Within HSE, Ga$_6$InAs$_5$Sb$_2$ (space group Imm2) is found to have a theoretical VBM–CBM gap of 0.53 eV.